First-principles data

When Lu3 Pd4 in I4/mmm is calculated with r2SCAN+rVV10, the crystal density is 11.98 g cm⁻³, the cohesive energy per atom is 5.42 eV/atom and the density of states at the Fermi level is 0.455 per eV per atom.
We ran r2SCAN+U on Cu1 O3 Y1 in Pnma and found that its crystal density is 5.89 g cm⁻³ and its formation energy ΔEcp relative to the most competing phases is 63 meV per atom.
When alpha-AgVO3 is calculated with r2SCAN+rVV10, the crystal density is 5.06 g cm⁻³, the formation energy ΔEcp relative to the most competing phases is 24 meV per atom and the cohesive energy per atom is 5.19 eV/atom. In experiments on AgVO3 (orthorhombic), the density is 5200 kg/m³, or 5.2 g/cm³.
We ran r2SCAN+rVV10 on Ba21 P4 S14 in C2/m (without spin polarization) and found that its crystal density is 3.99 g cm⁻³, its cohesive energy per atom is 4.72 eV/atom and its density of states at the Fermi level is 0.093 per eV per atom.